DFT results

When the (100) surface of KMgAs (P4/nmm) (atoms: as cut) is calculated with band alignment in G0W0 (on r2SCAN's bands), the ionization energy (G0W0) is 4.98 eV and the electron affinity from one-shot GW is 2.45 eV.

We ran band alignment in G0W0 (on r2SCAN's bands) on a (100)-oriented Ga2Ge2O7 surface (P21/c, monoclinic) and found that its ionization energy (G0W0) is 10.59 eV and its electron affinity χ of the lowest-energy surface from G_0W_0 is 5.08 eV.

We ran G0W0@r2SCAN, with the vacuum from r2SCAN on the (10-10) surface of K4P2O7 (P63/mmc) (remark: the crystal distorts in a learned potential) and found that its ionization energy (G0W0) is 6.50 eV and its electron affinity from one-shot GW is -0.66 eV.

When a (110)-oriented HgMgP4Si2 surface (I-4, tetragonal) (against: GaP) is calculated with band alignment in G0W0 (on r2SCAN's bands) (remark: from the mean of two faces 0.4 eV apart), the ionization energy (G0W0) is 6.31 eV, the electron affinity from one-shot GW is 4.00 eV, the ΔE_c relative to GaP (G0W0) is -0.24 eV, the G0W0 valence band offset (hole barrier) from GaP is 0.15 eV and the G0W0 limiting barrier height from GaP is -0.24 eV.

When a (001)-oriented Bi2BrO4Sm surface (P4/mmm, tetragonal) is calculated with band alignment in G0W0 (on r2SCAN's bands) (remark: 4f levels left out), the ionization energy (G0W0) is 8.00 eV and the electron affinity χ of the lowest-energy surface from G_0W_0 is 5.42 eV.

We ran band alignment in G0W0 (on r2SCAN's bands) on a (100)-oriented C3Sc4 surface (I-43d, cubic) (atoms: as cut) and found that its ionization energy (G0W0) is 4.19 eV and its electron affinity from one-shot GW is 3.19 eV.

We ran band alignment in G0W0 (on r2SCAN's bands) on a (100)-oriented BeHg2Te3 surface (Cmc21, orthorhombic) and found that its ionization energy (G0W0) is 5.77 eV and its electron affinity χ of the lowest-energy surface from G_0W_0 is 4.43 eV.

We ran G0W0@r2SCAN, with the vacuum from r2SCAN on a (110)-oriented surface of fresnoite (Ba2O8Si2Ti) (remark: a learned potential puts a cut that couldn't be used 0.13 J/m² lower) and found that its ionization energy (G0W0) is 8.15 eV and its electron affinity from one-shot GW is 1.09 eV.

We ran band alignment in G0W0 (on r2SCAN's bands) on a (110)-oriented BeCd3Te4 surface (I-42m, tetragonal) and found that its ionization energy (G0W0) is 6.33 eV and its electron affinity from one-shot GW is 3.97 eV.

When the (100) surface of Cd2GeO4 (Pnma) is calculated with band alignment in G0W0 (on r2SCAN's bands), the ionization energy (G0W0) is 7.54 eV and the electron affinity χ of the lowest-energy surface from G_0W_0 is 3.92 eV.

We ran band alignment in G0W0 (on r2SCAN's bands) on a (100)-oriented rock salt lead polonide surface (atoms: as cut, against: InP) and found that its ionization energy (G0W0) is 5.09 eV, its electron affinity from one-shot GW is 4.36 eV, its ΔE_c relative to InP (G0W0) is 0.17 eV, its G0W0 valence band offset (hole barrier) from InP is -0.89 eV and its G0W0 limiting barrier height from InP is -0.89 eV.

We ran band alignment in G0W0 (on r2SCAN's bands) on the (001) surface of Ga3AlN4 (Pm) and found that its ionization energy (G0W0) is 7.19 eV and its electron affinity χ of the lowest-energy surface from G_0W_0 is 3.07 eV.